First-principles data

Compound  Space group  Theory  Enthalpy of formation [eV per atom]
BaAgZn  P63/mmc  r²SCAN  -0.25
monoclinic Ga16Mg7Se16Te16Zn  No. 5  HSEsol  -0.72
Ni3RhGe2  Pmc21  r²SCAN  -0.34
cubic BiPdTe  No. 198  r²SCAN  -0.35
orthorhombic ordered CdTe0.25Se0.75  No. 25  r²SCAN  -0.71
monoclinic B6HfNb5  No. 12  r²SCAN  -0.66
monoclinic Bi7ReSb24Se48  No. 8  r2SCAN+rVV10  -0.27
monoclinic Cs2NiS4Ta  No. 15  r2SCAN+rVV10  -1.27
hexagonal Al2MnSi  No. 194  r2SCAN+rVV10  -0.20
monoclinic GaLa2Ni  No. 11  r²SCAN  -0.47
SrGa2Sb2  R-3m  r²SCAN  -0.59
rhombohedral La2Mn6O24Rh7Ru  No. 148  HSE  -1.66